DFT results

Crystal	Space group	Functional	Formation energy [eV per atom]
orthorhombic RhPt2NiAl4	Cmmm, #65	r2SCAN	-0.94